DFT results

At the HSE06 on r2SCAN geometries level, an O atom (bonded to 2 In and 1 Ga at 1.82 to 2.09 Å) in amorphous InGaZnO₄ quenched at 270 K/ps (quenched sample no. 8, free of defects) (remark: such values missed their lab check; a learned potential made the glass) shows a C_Q (e²qQ/h) of ¹⁷O of 5.92 MHz.
At the r2SCAN on r2SCAN+rVV10 geometries level, a C atom (in C2H6Pt; bonded to 3 H and Pt; one of 2 alike) of reacted Pt(MeCp)Me3 (split into C8H13Pt (on Si) and CH3 (on Si)) on bare Si(100), with buckled dimers (p(2×2)) (coverage 0.85 per nm²) (remark: other products may be lower) shows a C Bader charge (ground state) of -0.14 e, a Bader atomic charge q(C) in the core-hole final state, hole charge counted of -1.07 e, a Bader electrons gained by the adsorbate upon core-hole creation (overestimates the charge transfer) of 0.51 and a range of initial-state C 1s core-level shifts among like atoms (max − min) of 0.30 eV.